| crystal | theory | remark | result |
|---|---|---|---|
| dissociation of adsorbed Ta(NH<sub>2</sub>)(HF)F<sub>2</sub> to adsorbed Ta(NH<sub>2</sub>)F<sub>2</sub> and HF on N-terminated ε-TaN(10-11) | rev-vdW-DF2 | a reactant or product has no intact minimum | TS Ta···F distance (bond cleavage) 3.15 Å; TS imaginary mode frequency with a frozen slab (absolute value) 55 cm^-1; Bader charge on the adsorbate in the transition state (net) -0.06 e; ZPE correction to E<sub>a</sub>,fwd 0.01 eV |
| TaF<sub>5</sub>* + AlH<sub>2</sub>* → TaF<sub>4</sub>* + AlH<sub>2</sub>F* step on the (110) surface of Al<sub>3</sub>Ta with Al termination | rev-vdW-DF2 | - | TS Ta···F distance (bond cleavage) 2.62 Å; transition-state F–Al distance for the bond being formed 2.70 Å; TS imaginary mode frequency with a frozen slab (absolute value) 141 cm^-1; Bader charge on the adsorbate in the transition state (net) -2.56 e; ZPE correction to E<sub>a</sub>,fwd -0.01 eV |
| TaF<sub>2</sub>* → TaF* + F* on the Si-terminated TaSi<sub>2</sub>(10-12) surface | rev-vdW-DF2 | - | TS Ta···F distance (bond cleavage) 2.05 Å; TS imaginary mode frequency with a frozen slab (absolute value) 105 cm^-1; Bader charge on the adsorbate in the transition state (net) 0.23 e; ZPE correction to E<sub>a</sub>,fwd -0.01 eV |